At the optB88-vdW//rev-vdW-DF2 level, the reaction CH3C(O)O* + O* → CH2C(O)O* + OH* on the Ru(0001) surface (remark: the same calculation in rev-vdW-DF2 missed its lab check; the barrier may be too low, as DFT didn't follow the whole path) shows an activation barrier from the separately adsorbed reactants of 1.89 eV.
At the r2SCAN+rVV10//rev-vdW-DF2 level, the reaction MoO2Br2* + H* → MoO2Br* + HBr* on Mo(110) (remark: the same calculation in rev-vdW-DF2 missed its lab check; only an estimate, as no saddle converged; the top lies below the separated reactants or products) shows an activation barrier from the separately adsorbed reactants of 2.13 eV.
At the r2SCAN on r2SCAN+rVV10 geometries level, a surface Zn atom (bonded to 3 O, and to F of the adsorbate; 1.4 Å below the adsorbate-free surface's top heavy atom) beside reacted NF3 (split into FNO (with O from the slab, with no bond to the surface), F (on Ga and Zn) and F (on Ga)) on non-crystalline InGaZnO4 carrying 6.9 OH per nm² of surface (coverage 0.86 per nm²) (remark: one small patch, and a learned potential made the glass; the surface is metastable, as it has a lower form; other products may be lower) shows a Bader charge of Zn (ground state) of 1.34 e and a Bader charge of Zn (with the core hole, counting its charge) of 1.95 e.
At the ωB97M-V//ωB97X-D3(BJ) level, gaseous InCl2(NCMe) (name: (acetonitrile)dichloroindium) (remark: not checked against measurements) shows an adiabatic electron affinity (the anion is in loosely held pieces) of 3.23 eV.
According to r²SCAN, an O atom (bonded to 3 Ga; 2.99 Å from the defect) at an O vacancy holding one H (charge +1; as H on metal; the missing O was bonded to 1 In, 1 Ga and 1 Zn; nearest metals Ga at 1.8 Å, In at 2.1 Å, Zn at 2.5 Å, Ga at 2.8 Å and Zn at 3.4 Å) in a-InGaZnO (In:Ga:Zn = 1:2:1) (remark: not checked against measurements; a learned potential made the glass; without the cell's charged background, about 0.2 eV higher per unit of positive charge; with the core hole its sign may differ) has an initial-state O 1s binding-energy shift (relative to its element's mean in the defect-free film) of 0.26 eV and an initial-state O 1s binding-energy shift (relative to the same atom without the defect) of 0.06 eV.
According to r²SCAN, the Ge–vacancy pair in diamond cubic silicon (space group Fd-3m, #227) (net spin 1 μB at charge -1 and 0 μB at charge -2, in a metastable form at charge -1) (remark: one vibration describes it poorly; one charge would lose its carrier to a band; other motions may carry the capture; the carrier moves to other atoms on the way, and a lower barrier may exist; such barriers missed their lab check, and real ones can be far lower) has a Marcus capture barrier (hole capture at charge -2) of 0.32 eV.
At the LC-ωPBE-D3(BJ)/SMD//B3LYP-D4 level, the aqueous oxidation of the Si-Si bond of SiH2(SiH3)-SiH3 (a cluster model of silicon) by Cl2 (3 further explicit waters, etchant at 1 mol/L, one-step oxidation) (remark: this method missed its lab check) shows a Gibbs energy barrier at 25 °C (largest rise from the reactants or any minimum reached first) of 113.3 kJ/mol and a log10 of the Eyring rate per bond in s⁻¹ (25 °C, 1 mol/L of etchant) of -7.1.
According to r2SCAN on HSE06 geometries, C at the Si position paired with Sn at the Si position in low quartz (silica) (charge +1, spin 1/2, about C1 symmetry, nucleus: Si with 4 O at 1.61 to 1.62 Å, 4.16 Å from the atom with the most spin) has a net spin on the atom (in its Voronoi cell) of 0.001 electrons.
At the PBEsol ΔSCF on r2SCAN+rVV10 geometries level, a surface Zr atom (bonded to 6 O, and to Cl of the adsorbate; 1.6 Å below the adsorbate-free surface's top heavy atom) beside intact adsorbed SiMe3Cl on OH-terminated m-ZrO2(-111) (4.5 bridging OH nm⁻²) (coverage 0.75 per nm²) (remark: its lab check passed, but had no case like this; at best metastable, as a reacted form is lower; less sure for a transition metal in a compound) shows a core-level Zr 3d5/2 binding-energy shift (relative to the substrate's own line) of -0.17 eV.
According to PBEsol on HSE06 geometries, a Ta interstitial defect in β-silicon nitride (charge +1, spin 1, about S6 symmetry) has a net spin on all the N atoms of 0.42 electrons, a net spin on all the Si atoms of 0.18 electrons and a net spin on all the Ta atoms of 1.41 electrons.
At the CCSD(T)//ωB97X-D3(BJ) level, the gas-phase dissociative ionization e⁻ + SiF2(NHMe) → SiF2 + NHMe⁺ (rearranged) + 2 e⁻ (remark: not checked against measurements) shows a thermochemical threshold energy at 0 K of 8.23 eV.
At the r2SCAN+rVV10 level, the reaction [CHO2]* + Mo(CO)6 → [CHO2]Mo(CO)5* + CO at a full inhibitor layer of HCOOH (bound by HCOOH + OH* → CHO2* + H2O; 4.5 per nm²), less one molecule per cell, on non-crystalline Al2O3 with 7.2 surface OH groups per square nanometer (1.11 nm² cell) (remark: not checked against measurements; an unconfirmed saddle; one patch of a glass that a learned potential made; the slab has a lower form) shows a transition-state energy (relative to the separated reactants) of 0.65 eV and an activation barrier (from the adsorbed state) of 1.33 eV.
According to rev-vdW-DF2, HCN(ad) → CN(ad) + H(ad) on β-Mo2N(001) (Mo/N-terminated) (remark: this method missed its lab check) has an activation barrier from the adsorbed reactant of 0.27 eV and an energy of the transition state relative to the gas-phase reactant of -2.13 eV.
At the RPBE level, an isolated Rh adatom at an Zn-alloyed A-type step edge on Rh(111) (Zn in alternate edge sites) (remark: the same calculation in r2SCAN+rVV10 missed its lab check on barriers; the added element's arrangement is assumed) shows a hopping barrier on the upper terrace of 0.133 eV, a hopping barrier along the step's foot of 0.754 eV, a barrier for descending the step by a hop, from its upper edge of 0.833 eV, a Ehrlich-Schwoebel barrier by a hop (descent saddle less terrace saddle) of 0.664 eV, a barrier for descending the step by exchange, from its upper edge of 0.220 eV and a Ehrlich-Schwoebel barrier by exchange (descent saddle less terrace saddle) of 0.051 eV.
At the rev-vdW-DF2 on r2SCAN+rVV10 geometries level, one V atom on free-standing monolayer h-BN with a single N vacancy (remark: the same calculation in r2SCAN+rVV10 missed its lab check; the top is a crossing of two electronic states) shows an energy relative to the free atom (at the transition state for passing through) of -1.34 eV and an energy relative to an adatom on the pristine sheet (at the transition state for passing through) of -0.57 eV.
According to rev-vdW-DF2, atomic B adsorbed on Ru/Si-terminated CsCl-type RuSi(110) has a net Bader charge on the adsorbate of -1.16 e, a work function change on adsorption (one adsorbate per 0.97 nm²) of -0.03 eV and a highest harmonic wavenumber of the adsorbate of 808 cm-1.